Simulation summary

crystal & symmetry & functional & compression modulus [GPa] \\
\hline
Ba$_{2}$PI & #164 & GGA-PBEsol & 27 \\
ReFe$_{2}$In & #225 & GGA-PBEsol & 208 \\